We ran HSE06 on interstitial Au in HfO2 (Pca21) (remark: a lower state may be missing; the carriers may be the host's own; a charge may not be stable; a further charge may be stable; this method missed its lab check) and found that its highest stable defect charge state is 4 e. We ran DD-RSH-CAM on Ga on Mo's site in 2H-MoSe2 (P63/mmc) (remark: this method missed its lab check) and found that its highest stable defect charge state is 0.00 e and its lower limit of the stable charge states is -2 e. We ran r²SCAN with HSE06 band edges on Si-site Mn (MnSi) in 4H-carborundum (site 2a, first coordination shell 4 × C, average site–C distance 1.88 Å) (remark: this method missed its lab check) and found that its highest stable defect charge state is 1 e and its lower limit of the stable charge states is -2 e. We ran DD-RSH-CAM on an interstitial Co atom (Co_i) in germanium (remark: a lower state may be missing; a further charge may be stable; this method missed its lab check) and found that its highest stable defect charge state is 1 e and its lower limit of the stable charge states is 0.00 e.